{"formula": "TiS", "sg": "P63/mmc", "case": "-3.6% uniaxial strain along [1-100], other dimensions held", "xc": "PBEsol", "density of states within about 0.2 eV of the Fermi level [states/eV per atom]": 0.461, "mean Fermi velocity [10⁵ m/s]": 2.873, "energy relative to the unstrained cell [meV/atom]": 13.60, "uniaxial stress, positive in tension [GPa]": -9.259}
{"formula": "MgLu2N", "sg": "P63/mmc", "xc": "rev-vdW-DF2", "density of states within about 0.2 eV of the Fermi level [states/eV per atom]": 0.930}
{"formula": "Hf3VCN3", "sg": "Pmmm", "xc": "LDA", "remark": "doubtful", "density of states within about 0.2 eV of the Fermi level [states/eV per atom]": 0.444, "largest spin moment on one atom [μB]": 1.136}
{"formula": "Ca1 Ga1 Pd1 Zn1", "sg": "R3m, #160", "xc": "r2SCAN", "density of states within about 0.2 eV of the Fermi level [states/eV per atom]": 0.468, "mean Fermi velocity [10⁵ m/s]": 6.374, "Drude plasma energy (mean over directions) [eV]": 5.735, "Drude plasma energy (in the basal plane) [eV]": 6.638, "Drude plasma energy (along c) [eV]": 3.246, "resistivity times mean free path, ρλ (mean over directions) [10⁻¹⁶ Ω m²]": 12.18}
{"formula": "Hf1 Pd1 Ti1", "sg": "P4/nmm, #129", "case": "on the lattice of HfTiCu", "xc": "vdW-DF3-opt2", "density of states within about 0.2 eV of the Fermi level [states/eV per atom]": 0.833}
{"formula": "Ni2 W1", "sg": "Immm, #71", "xc": "HSE06", "density of states within about 0.2 eV of the Fermi level [states/eV per atom]": 0.385, "mean Fermi velocity [10⁵ m/s]": 6.360, "shear modulus (Hill average) [GPa]": 117.2, "Young's modulus (Hill average) [GPa]": 308.5, "Poisson's ratio (Hill average)": 0.316, "longitudinal speed of sound in a polycrystal [km/s]": 5.600}
{"formula": "Al1 C1 Zr3", "sg": "Pm-3m, #221", "xc": "optB88-vdW", "density of states within about 0.2 eV of the Fermi level [states/eV per atom]": 0.477}
{"formula": "Al1 O2 Pd1", "sg": "P6_3/mmc, #194", "case": "on the lattice of PdGaO2", "xc": "optPBE-vdW", "density of states within about 0.2 eV of the Fermi level [states/eV per atom]": 0.158}
{"formula": "Te4 Ti1 Zr1", "sg": "P2/m, #10", "case": "+5.4% shear strain between [010] and [100]", "xc": "r²SCAN+rVV10", "density of states within about 0.2 eV of the Fermi level [states/eV per atom]": 0.309}
{"formula": "C1 N2 Ti2 V1", "sg": "Imm2, #44", "xc": "HSE03", "density of states within about 0.2 eV of the Fermi level [states/eV per atom]": 0.342}
{"formula": "B2 NiMn", "sg": "Pm-3m, #221", "case": "+1.6% uniaxial strain along [110]", "xc": "PBEsol", "density of states within about 0.2 eV of the Fermi level [states/eV per atom]": 0.743, "mean Fermi velocity [10⁵ m/s]": 3.378, "spin polarisation near the Fermi level [%]": -60.72, "largest spin moment on one atom [μB]": 3.428, "energy relative to the unstrained cell [meV/atom]": -0.451, "uniaxial stress, positive in tension [GPa]": 1.386}
{"formula": "Mo2Ga2C", "sg": "P63/mmc", "xc": "MN12-SX", "density of states within about 0.2 eV of the Fermi level [states/eV per atom]": 0.271}
{"formula": "Ga1 Sr5", "sg": "P4/mmm, #123", "xc": "AM05", "density of states within about 0.2 eV of the Fermi level [states/eV per atom]": 1.085}
{"formula": "La1 N1 Zn1", "sg": "P4_2/mmc, #131", "case": "on the lattice of LaNiN", "xc": "HSE06", "density of states within about 0.2 eV of the Fermi level [states/eV per atom]": 0.527}
{"formula": "Ba1 C2 Ru2", "sg": "I4/mmm, #139", "xc": "AM05", "density of states within about 0.2 eV of the Fermi level [states/eV per atom]": 0.453}
{"formula": "Ca2ZnAuN", "sg": "P4/mmm", "xc": "r2SCAN", "density of states within about 0.2 eV of the Fermi level [states/eV per atom]": 0.503, "Drude plasma energy (mean over directions) [eV]": 4.976, "Drude plasma energy (in the basal plane) [eV]": 4.664, "Drude plasma energy (along c) [eV]": 5.548, "resistivity times mean free path, ρλ (mean over directions) [10⁻¹⁶ Ω m²]": 12.29, "resistivity times mean free path, ρλ (in the basal plane) [10⁻¹⁶ Ω m²]": 13.75}
{"formula": "Fe1 Ga1 Mg1", "sg": "I4mm, #107", "xc": "rMGGAC", "remark": "not the ground state", "density of states within about 0.2 eV of the Fermi level [states/eV per atom]": 0.584, "mean Fermi velocity [10⁵ m/s]": 3.914, "spin polarisation near the Fermi level [%]": -45.54, "largest spin moment on one atom [μB]": 2.414}
{"formula": "Pd1 V2", "sg": "Fmmm, #69", "xc": "optB88-vdW", "density of states within about 0.2 eV of the Fermi level [states/eV per atom]": 1.052, "mean Fermi velocity [10⁵ m/s]": 3.115, "Drude plasma energy (mean over directions) [eV]": 5.027, "resistivity times mean free path, ρλ (mean over directions) [10⁻¹⁶ Ω m²]": 7.528}
{"formula": "Mn2CoZn", "sg": "P4mm", "case": "-1.5% biaxial strain in the (100) plane", "xc": "PBEsol", "remark": "doubtful", "density of states within about 0.2 eV of the Fermi level [states/eV per atom]": 0.951, "mean Fermi velocity [10⁵ m/s]": 1.425, "spin polarisation near the Fermi level [%]": 64.36, "largest spin moment on one atom [μB]": 2.200, "energy relative to the unstrained cell [meV/atom]": 2.901, "mean in-plane stress, positive in tension [GPa]": -2.505}
{"formula": "ScNi4Cu", "sg": "F-43m", "xc": "mBEEF", "density of states within about 0.2 eV of the Fermi level [states/eV per atom]": 0.938}
{"formula": "Os1 V2", "sg": "P-3m1, #164", "xc": "r2SCAN", "density of states within about 0.2 eV of the Fermi level [states/eV per atom]": 0.514}
{"formula": "SrLa2AlN", "sg": "P4/mmm", "xc": "r2SCAN", "density of states within about 0.2 eV of the Fermi level [states/eV per atom]": 0.524, "Drude plasma energy (mean over directions) [eV]": 2.000, "Drude plasma energy (in the basal plane) [eV]": 1.972, "Drude plasma energy (along c) [eV]": 2.055, "resistivity times mean free path, ρλ (mean over directions) [10⁻¹⁶ Ω m²]": 36.42, "resistivity times mean free path, ρλ (in the basal plane) [10⁻¹⁶ Ω m²]": 37.21}
{"formula": "Ca2LaS3", "sg": "P-3m1", "xc": "PBEsol", "density of states within about 0.2 eV of the Fermi level [states/eV per atom]": 0.271}
{"formula": "Ga1 Pt1 Zr1", "sg": "P6_3/mmc, #194", "xc": "PBEsol", "density of states within about 0.2 eV of the Fermi level [states/eV per atom]": 0.545}
{"formula": "Al1 Ge1 Sr1 Zn2", "sg": "I4mm, #107", "xc": "HISS", "density of states within about 0.2 eV of the Fermi level [states/eV per atom]": 0.184}
{"formula": "Al3 Ba1 Cu1", "sg": "I4mm, #107", "xc": "r²SCAN+SOC", "density of states within about 0.2 eV of the Fermi level [states/eV per atom]": 0.419}
{"formula": "N4 Nb1 Ti3", "sg": "Pm-3m, #221", "xc": "LDA", "density of states within about 0.2 eV of the Fermi level [states/eV per atom]": 0.411}
{"formula": "CdSn2As2", "sg": "R-3m", "xc": "PBEsol", "density of states within about 0.2 eV of the Fermi level [states/eV per atom]": 0.283, "shear modulus (Hill average) [GPa]": 25.85, "Young's modulus (Hill average) [GPa]": 67.52, "elastic constant C11 [GPa]": 102.2, "elastic constant C12 [GPa]": 40.11, "elastic constant C13 [GPa]": 39.72}
{"formula": "Rh1 Sn2", "sg": "I4/mcm, #140", "xc": "TM", "density of states within about 0.2 eV of the Fermi level [states/eV per atom]": 0.389}
{"formula": "Cu3 Ir1", "sg": "Pmmm, #47", "case": "on the lattice of IrRh3", "xc": "AM05", "density of states within about 0.2 eV of the Fermi level [states/eV per atom]": 0.909, "mean Fermi velocity [10⁵ m/s]": 3.473}
{"formula": "Ta2 V1", "sg": "I4/mmm, #139", "xc": "PBEsol", "density of states within about 0.2 eV of the Fermi level [states/eV per atom]": 1.501, "mean Fermi velocity [10⁵ m/s]": 4.034, "shear modulus (Hill average) [GPa]": 57.25, "Young's modulus (Hill average) [GPa]": 157.0, "elastic constant C11 [GPa]": 294.2, "elastic constant C12 [GPa]": 147.2}
{"formula": "Mn1 O4 Sr2", "sg": "I4/mmm, #139", "case": "+2.4% biaxial strain in the (100) plane", "xc": "PBEsol", "remark": "not the ground state", "density of states within about 0.2 eV of the Fermi level [states/eV per atom]": 0.163, "spin polarisation near the Fermi level [%]": 99.90, "largest spin moment on one atom [μB]": 2.437, "energy relative to the unstrained cell [meV/atom]": 11.97, "mean in-plane stress, positive in tension [GPa]": 6.044, "experimental value": "unstrained Mn1 O4 Sr2 (K2NiF4 type, I4/mmm): ordered moment = 2.42 μB (for Mn, along c, neutron diffraction)"}